Calculated properties

Q: What does HSE06 (partly with r2SCAN force constants) + T-matrix and Boltzmann transport give for zinc at the gallium position in hexagonal GaN (charge -1, no free-carrier scattering, 1e20 defects/cm³, averaged over directions) (remark: the same calculation in r2SCAN missed its lab check on dopants that give free carriers; the defect's scattering is probably a little low)?
A: The κL (300 K, boundary MFP 20 nm) is 19.1 W/(m K), the κL (300 K, boundary MFP 100 nm) is 49.0 W/(m K) and the κL (300 K, boundary MFP 1000 nm) is 108 W/(m K).

Q: What does rev-vdW-DF2//r2SCAN+rVV10 give for the etch step (*N)2(*NH)Si(NH2) + HF(g) → (*N)2(*NH)SiF + NH3(g) (HF replacing NH2) on Si3N4 (amorphous, surface NH2: 4.3 nm⁻², surface NH: 4.3 nm⁻²) (at the Si that starts bonded to N at 1.71, N at 1.71, N at 1.81 and N at 1.85 Å, whose 1.71 Å bond breaks, 1.16 nm² cell) (remark: not checked against measurements; its edge-sharing tetrahedra may be unusually reactive; one patch of a glass that a learned potential made; one site of one small amorphous model; other bonds change too; the surface is metastable, as it has a lower form)?
A: The E_rxn (non-interacting products minus non-interacting reactants) is -0.88 eV, the ΔE (separated reactants → adsorbed products) is -1.46 eV and the desorption energy of the gas-phase product is 0.58 eV.

Task: estimate the BEEF-vdW on rev-vdW-DF2 geometries result for an ordered monolayer of the phosphonic acid C10H6F17O3P (R-PO(OH)2 → RPO3H* + ½ H2, R = 1H,1H,2H,2H-perfluorodecyl) on bare (110)-oriented tantalum surface (3.72 molecules per nm², 2 per cell) (remark: this kind of calculation missed its lab check; such changes were mostly too negative).
Answer: work function shift relative to the uncoated surface -1.56 eV

Q: What does r2SCAN give for a Ga atom (bonded to 4 O; 3.69 Å from the defect) at interstitial H (charge -1; as a hydroxyl; nearest metals Ga at 2.3 Å, Ga at 2.6 Å, In at 2.9 Å, Ga at 2.9 Å and Zn at 3.0 Å) in amorphous phase of InGaZnO4 (270 K/ps quench) (remark: such values missed their lab check; a learned potential made the glass; metals trap two of the electrons, and in HSE06 such forms are almost never as stable as charge +1; includes a lasting rearrangement of the glass)?
A: The gallium-71 quadrupolar coupling C_Q is 15.9 MHz and the asymmetry parameter of the nuclear quadrupole interaction is 0.35.

Q: What does scalar-relativistic r2SCAN give for an isolated Co⁰–Ge⁰ atom pair (lowest electronic state found, spin-unrestricted)?
A: The total spin squared ⟨S²⟩ at an interatomic distance of 0.6 Å is 0.76, the total spin squared ⟨S²⟩ at an interatomic distance of 0.7 Å is 3.76, the total spin squared ⟨S²⟩ at an interatomic distance of 0.8 Å is 3.75, the total spin squared ⟨S²⟩ at an interatomic distance of 0.9 Å is 3.76, the total spin squared ⟨S²⟩ at an interatomic distance of 1 Å is 3.76 and the total spin squared ⟨S²⟩ at an interatomic distance of 1.1 Å is 0.76.

Task: estimate the r2SCAN result for tungsten diffusing interstitially in 4H-SiC [P6_3mc] (path: the lowest for long-range travel within one plane, charge 0) (remark: not checked against measurements).
Answer: activation energy for migration 2.94 eV

Q: What does r2SCAN give for one additional O atom incorporated in an amorphous Ti42Si8N50 matrix (mean over cells, without zero-point energy) (remark: not checked against measurements; a saddle's energy may be too low, if the glass itself settled; for H in metallic glasses such barriers are mostly above the measured ones; a learned potential made the glass)?
A: The overall activation barrier per atom for permeation from triplet O2 in the gas phase is -1.94 eV and the Ea,diff is 2.81 eV.

Q: What does LDA on rescaled PBEsol geometries give for a (2 0 1)-oriented cubic RuAl surface [Pm-3m] (unreconstructed, vicinal to Al-ended (100), second lowest-energy edge termination in PBEsol at midway chemical potentials, whose least coordinated atom is Al with 8 neighbours, with 0.5 fewer Al atoms per period than the crystal and its terraces would have) (remark: not checked against measurements)?
A: The E_surf (chemical potentials midway between the pure elements' limits) is 2.25 J m⁻².

Q: What does r2SCAN+rVV10 give for an unsupported 8-cation-layer slab model of the (110) surface of cubic fluorite CeO2 (Fm-3m) (with 2 × (O replaced by NH) on each face per 42 Å² cell) (remark: not checked against measurements)?
A: The surface stress σs parallel to the 5.43 Å side of the cell (+ tensile, − compressive) is -0.99 N/m, the in-plane surface stress normal to the 5.43 Å lattice vector (positive = tensile) is 2.53 N/m and the unsigned shear surface stress along the cell's 5.43 Å side is 0.00 N/m.

Task: estimate the r2SCAN-D4//ωB97X-D3(BJ) result for the vapor-phase elimination of atomic I from SnFI3 to give SnFI2 (remark: not checked against measurements).
Answer: BDE at 0 K 2.23 eV

Task: estimate the r2SCAN-D4//ωB97X-D3(BJ) result for the gas-phase reaction e + Fe(NO)2 → NO⁺ + Fe(NO) + 2e (remark: not checked against measurements; a ground state's spin is unsure).
Answer: thermodynamic energy threshold E_thr at 0 K 12.41 eV

Q: What does PBE0-D3(BJ) give for gaseous TiCpEt3?
A: The shortest Ti–C bond distance between the central atom and a ligand is 2.081 Å, the longest titanium-carbon distance from centre to ligand is 2.372 Å, the q_IAO of the central Ti is 1.35 e and the Bader partial charge on the Ti centre is 1.88 e.

Q: What does HSE06-D3(BJ)//r2SCAN+rVV10 give for the etch step Br2(g) → Br (near the surface, with no covalent bond to it) + Br (on its neighbour Si), with none of the surface's bonds parted, where Br isn't free, but shares its unpaired electron with Br, 2.9 Å away (the first reaction of Br2 near the Si-Si back bond of (*Si)2(*SiBr)SiBr) on (2×1) Si(100) with Br on every dimer atom, one each (1.18 nm² cell) (remark: not checked against measurements)?
A: The E_ads before reaction (negative = bound) is -0.28 eV.

Task: estimate the r2SCAN+rVV10//rev-vdW-DF2 result for the reaction TiCpCl3(g) + 3/2 [AlI3]2(g) + 9/2 H2(g) → TiAl(s) + AlCp(g) + AlCl3(g) + 9 HI(g) (remark: this method missed its lab check, putting depositions too far uphill).
Answer: reaction energy without zero-point or thermal corrections 12.35 eV, ΔG_rxn (200 °C, each gas at 1 bar) 9.06 eV, ΔG_rxn (300 °C, each gas at 1 bar) 8.46 eV and ΔG_rxn (400 °C, each gas at 1 bar) 7.87 eV

Q: What does RPBE on rescaled rev-vdW-DF2 geometries give for Ti_Cu in Cu(111) (site depth 2.1 Å) (remark: the same calculation in rev-vdW-DF2 missed its lab check on pure metals)?
A: The ΔE_sub (Ti from Ti(s), Cu to Cu(s)) is 0.21 eV and the ΔE_seg (this site minus the equivalent site at 4.1 Å depth) is 0.04 eV.

Task: estimate the ωB97X-D3(BJ) result for the transition state of the gas-phase ligand exchange MoOCl4 + SiH3N(CH3)2 → MoO(N(CH3)2)Cl3 + SiH3Cl (singlet path).
Answer: modulus of the imaginary frequency ω‡ 212 cm⁻¹ and Hirshfeld fragment charge (first reactant) 0.02 e